DFT results

RPBE//r2SCAN+rVV10 run on fluorinated alpha-Al2O3(0001), 10.2 F/nm², reaction Al(NMe2)2* + F* + HNMe2(g) → Al(NMe2)3* + HF(g) at a top Al atom (originally bonded to 3 F and 3 O), reconstructed surface, 1.37 nm² cell (remark: not checked against measurements; a state may be metastable; the starting site has a lower form; the surface has many rebuilt forms, and lower ones may exist) finished: reaction energy of the ligand's uptake = 2.03 eV
RPBE//r2SCAN+rVV10 run on α-AlF3 (11-20), reaction Al(CH3)2* + F* + CH4(g) → Al(CH3)3* + HF(g) at a top Al atom (originally bonded to 5 F), surface unit cell of 1.39 nm² (remark: not checked against measurements; a state may be metastable; includes a rearrangement of the surface) finished: reaction energy of the ligand's uptake = 2.65 eV